Computed values

With GGA-PBEsol, we obtain for the Σ75 (7-51)[11-2] symmetric tilt grain boundary in rock-salt TiN (remark: not checked against measurements) a σGB (grain boundary energy) of 2.451 J m⁻².
With RPBE, we obtain for the Σ83 (992)[1-10] symmetric tilt grain boundary in bcc Ta (remark: the same calculation in r2SCAN missed its lab check; may depend on the cell's size) a σGB (grain boundary energy) of 1.149 J m⁻².
With RPBE, we obtain for the (1 0 -1)/(-3 3 -2) asymmetric GB (θ = 83°) of MoSi₂ (C11b) (remark: not checked against measurements) a grain boundary formation energy of 1.65 J m⁻².
With RPBE, we obtain for the Σ13 (320)[001] symmetric tilt grain boundary in fluorite CoSi2 (remark: not checked against measurements; may include another fault beside the boundary; a lower structure may exist; may depend on the cell's size) a σGB (grain boundary energy) of 0.906 J m⁻².
Calculations on the Σ21 (4-21)[11-2] symmetric tilt grain boundary in fcc Cu with r²SCAN (remark: this method missed its lab check) yield a grain boundary formation energy of 0.874 J m⁻² and an excess volume divided by interface area, δV of 0.24 Å.
With r²SCAN, we obtain for the Σ99 (557)[1-10] symmetric tilt grain boundary in rock-salt MgO (remark: not checked against measurements) a σGB (grain boundary energy) of 2.384 J m⁻² and a V_exc/A of 0.44 Å.
Calculations on the Σ89 (13 3 0)[001] symmetric tilt grain boundary in bcc W with r²SCAN (remark: this method missed its lab check) yield a grain boundary formation energy of 2.684 J m⁻² and an excess volume divided by interface area, δV of 0.30 Å.
Calculations on the Σ7 (21-30)[0001] symmetric tilt grain boundary in hcp Os with GGA-PBEsol (remark: the same calculation in r2SCAN missed its lab check) yield a σGB (grain boundary energy) of 2.471 J m⁻².
With RPBE, we obtain for the asymmetric 61.9° grain boundary (1 -5 5)/(-7 -1 1) (Σ17) in L12 Zr3Al (remark: not checked against measurements; may depend on the cell's size) a grain boundary formation energy of 0.65 J m⁻².
Calculations on the Σ5 (210)[001] symmetric tilt grain boundary in rutile TiO2 with r²SCAN (remark: not checked against measurements; may depend on the cell's size; a lower structure may exist) yield a σGB (grain boundary energy) of 0.793 J m⁻² and a V_exc/A of 0.22 Å.
With GGA-PBEsol, we obtain for the Σ65 (740)[001] symmetric tilt grain boundary in fcc Ir (remark: the same calculation in r2SCAN missed its lab check) a σGB (grain boundary energy) of 2.086 J m⁻².
With GGA-PBEsol, we obtain for the asymmetric 61.9° grain boundary (1 -5 5)/(-7 -1 1) (Σ17) in bcc Mo (remark: not checked against measurements) a grain boundary formation energy of 1.94 J m⁻².
With r²SCAN, we obtain for the (11-24) twin boundary in WC-type WC (remark: not checked against measurements; a lower structure may exist) a grain boundary formation energy of 3.775 J m⁻² and an excess volume divided by interface area, δV of 0.11 Å.
Calculations on the Σ31 (7-32)[11-2] symmetric tilt grain boundary in fcc Rh with GGA-PBEsol (remark: the same calculation in r2SCAN missed its lab check) yield a σGB (grain boundary energy) of 1.471 J m⁻².
Calculations on the Σ3 (11-1)/(-1-15)[1-10] asymmetric tilt grain boundary in CsCl-type IrAl with r²SCAN (remark: not checked against measurements) yield a grain boundary formation energy of 0.844 J m⁻² and an excess volume divided by interface area, δV of 0.33 Å.
Calculations on the Σ5 (210)[001] symmetric tilt grain boundary in L12 Al3Sc with RPBE (remark: not checked against measurements) yield a σGB (grain boundary energy) of 0.788 J m⁻².
With r²SCAN, we obtain for the Σ17 (334)[1-10] symmetric tilt grain boundary in bcc Nb (remark: this method missed its lab check) a grain boundary formation energy of 1.122 J m⁻² and an excess volume divided by interface area, δV of 0.08 Å.
With r²SCAN, we obtain for the (1 1 -2 12)[1-100] symmetric tilt grain boundary in hcp Ru (remark: this method missed its lab check) a grain boundary formation energy of 2.084 J m⁻² and an excess volume divided by interface area, δV of 0.28 Å.
Calculations on the Σ41 (540)[001] symmetric tilt grain boundary in CsCl-type RuAl with RPBE (remark: not checked against measurements; a lower structure may exist; may depend on the cell's size) yield a σGB (grain boundary energy) of 1.254 J m⁻².
Calculations on the Σ3 (331)_1/(5 5 11)_2 ATGB (rotation axis [1-10]) in diamond-cubic Si with GGA-PBEsol (remark: not checked against measurements) yield a σGB (grain boundary energy) of 0.349 J m⁻².
Calculations on the Σ33 (554)[1-10] STGB in FCC Al with GGA-PBEsol (remark: the same calculation in r2SCAN missed its lab check) yield a σGB (grain boundary energy) of 0.383 J m⁻².
With r²SCAN, we obtain for the Σ17(410)[001] STGB in rocksalt HfN (remark: not checked against measurements) a σGB (grain boundary energy) of 2.002 J m⁻² and a V_exc/A of 0.84 Å.
Calculations on the Σ51 (551)[1-10] symmetric tilt grain boundary in fluorite NiSi2 with RPBE (remark: not checked against measurements) yield a σGB (grain boundary energy) of 0.630 J m⁻².
Calculations on the C54 TiSi₂ (132) twin boundary (a < b < c setting) with r²SCAN (remark: not checked against measurements) yield a grain boundary formation energy of 1.065 J m⁻² and an excess volume divided by interface area, δV of 0.17 Å.